Simulation summary

rev-vdW-DF2 gives sub-surface interstitial C below Co(0001) in its ferromagnetic state (2.1 × 10¹⁴ C atoms/cm², most stable position down to a depth of 2.15 Å) a height of C above the clean surface's top atoms of -0.80 Å, a distance from C to the nearest Co of 1.82 Å, a Bader charge of C of -0.84 e and a change in the slab's magnetic moment of -2.4 μB.